{"formula": "monoclinic K1 Se2 V1", "sg": "C2/c, No. 15", "xc": "PBEsol", "volume [Å³ per atom]": 27.3}